Calculated properties

- CuAsO4 in #15, neutral O monovacancy (site 1 of 2), vs. pure elements, 36 atoms/cell: vdW-DF-cx (remark: doubtful: it includes the strain energy of another functional's geometry) formation energy E_f 1.62 eV
- MoSiC2 in P1, neutral Si-on-Mo antisite (site 1 of 3), 24-atom cell, from the pure elements: OFR2 (remark: doubtful: it includes the strain energy of another functional's geometry) formation energy E_f 0.57 eV
- CdZn3O4 in R-3m, neutral Zn vacancy (site 1 of 2), 32-atom cell, from the pure elements: SevenNet-0 (machine-learned potential) formation energy E_f 3.89 eV
- Y2Au2In in #127, neutral Au monovacancy, vs. pure elements, 30 atoms/cell: PET-MAD-S 1.6 (machine-learned potential) formation energy E_f 1.67 eV
- CaPd2In7 in #139, neutral In monovacancy (5-fold site), vs. pure elements, 30 atoms/cell: HSE06 (remark: doubtful: it includes the strain energy of another functional's geometry) formation energy E_f 1.28 eV
- Ti4C3O in #65, neutral Ti monovacancy (next to 4 C and 2 O), vs. pure elements, 32 atoms/cell: LDA (remark: doubtful: it includes the strain energy of another functional's geometry) formation energy E_f 5.77 eV
- Hf2Zr2S3Se5 in #1, neutral S monovacancy (site 2 of 3), vs. pure elements, 48 atoms/cell: MS0 (remark: doubtful: it includes the strain energy of another functional's geometry) formation energy E_f 3.37 eV
- Fe4PdNi7 in P-1, neutral Pd-on-Fe antisite (next to 3 Fe, 8 Ni and 1 Pd), 24-atom cell, from the pure elements: PBEsol formation energy E_f 0.05 eV
- Ge2Si3C3 in Pm, neutral Ge vacancy (site 1 of 2), 32-atom cell, from the pure elements: PET-OMAD-S (machine-learned potential) formation energy E_f 0.05 eV
- Ga5Al3AsSb7 in #25, neutral Ga-on-Al antisite defect (site 3 of 3), vs. pure elements, 32 atoms/cell: r2SCAN formation energy E_f 0.23 eV
- Fe2Ni7 in P-31m, neutral Fe vacancy, 27-atom cell, Ni-rich: HSE06 (remark: doubtful: it includes the strain energy of another functional's geometry) formation energy E_f 0.49 eV
- NaBiHf2O6 in #12, neutral Na-on-Hf antisite defect, vs. pure elements, 30 atoms/cell: SevenNet-0 (machine-learned potential) formation energy E_f 7.75 eV
- MgY2Sc in #99, neutral Y monovacancy (next to 4 Sc and 8 Y), vs. pure elements, 32 atoms/cell: PBEsol formation energy E_f 2.24 eV
- Ca2Au4Ga3Sn in #115, neutral Sn-on-Ga antisite defect (4-fold site), vs. pure elements, 30 atoms/cell: r2SCAN+SOC formation energy E_f 0.28 eV
- Sr2Sb2O2S3 in #12, neutral O monovacancy, vs. pure elements, 27 atoms/cell: PBEsol formation energy E_f 3.89 eV
- Cs2PtCl2Br2 in #25, neutral Br monovacancy, vs. pure elements, 28 atoms/cell: r2SCAN+D3(BJ)-ATM formation energy E_f 2.85 eV
- Zr3Nb4N7 in Cm, neutral Zr vacancy (site 1 of 3), 42-atom cell, from the pure elements: vdW-DF-cx (remark: doubtful: it includes the strain energy of another functional's geometry) formation energy E_f 3.09 eV
- SnGe3Te4 in #6, neutral H interstitial defect, vs. pure elements, 32 atoms/cell: r2SCAN+SOC (remark: doubtful: it includes the strain energy of another functional's geometry) formation energy E_f 1.07 eV
- TlMo2O2Cl7 in P-1, neutral Mo interstitial, 24-atom cell, from the pure elements: PBEsol formation energy E_f 1.30 eV
- Sn3Ge4SeTe6 in #8, neutral Ge monovacancy (site 1 of 4), vs. pure elements, 42 atoms/cell: LDA formation energy E_f 0.37 eV
- Ti4CoBi2 in #15, neutral Bi monovacancy, vs. pure elements, 28 atoms/cell: BEEF-vdW (remark: doubtful: it includes the strain energy of another functional's geometry) formation energy E_f 2.73 eV
- Mg4Rh2Ag3 in #164, neutral Mg-on-Rh antisite defect, vs. pure elements, 36 atoms/cell: PET-OMAD-S (machine-learned potential) formation energy E_f 0.89 eV
- Pt9In2Bi in #123, neutral Pt-on-In antisite defect, vs. pure elements, 24 atoms/cell: r2SCAN+SOC (remark: doubtful: it includes the strain energy of another functional's geometry) formation energy E_f 2.26 eV
- LaPdNiSb2 in P4/nmm, neutral Ni vacancy, 30-atom cell, from the pure elements: MACE-MPA-0 (machine-learned potential) formation energy E_f 0.60 eV